| formula | functional | result |
|---|---|---|
| As for Si in plane 4 (site 1, with 4 Si as neighbours) at a contact of amorphous Ti0.50Si0.50 on Si, wide sample 10 | PET-MAD (a learned potential, unrelaxed) | dopant segregation energy referenced to the bulk -0.0465 eV |
| Sn for Ge in plane 1 (site 3, with 3 Ti, 1 Ge and 2 Si as neighbours) at a contact of amorphous Ti0.62(Si,Ge)0.38 on Si0.5Ge0.5, sample 3 | PET-MAD (a learned potential, unrelaxed) | dopant segregation energy referenced to the bulk -0.0513 eV |
| oxygen on Ni_ML/Cu(111) | r2SCAN (VASP, four layers) | oxygen adsorption energy (θ = 1/4 ML) -2.82 eV; differential O chemisorption energy (1/4 → 1/2 ML) -1.90 eV; differential O chemisorption energy (1/2 → 1 ML) -0.351 eV; Δφ(θ = 1/4 ML) 0.79 eV; O–surface stretching frequency at 1/4 ML 493 1/cm |
| Σ11(113) Cu grain boundary with Si segregated to interstitial site 1 | r2SCAN | grain boundary segregation energy per defect 0.123 eV; grain-boundary energy γ<sub>GB</sub> 0.543 J/m²; excess free volume 1.23 angstrom; area-specific resistance (ASR) 0.3877 fΩ m² |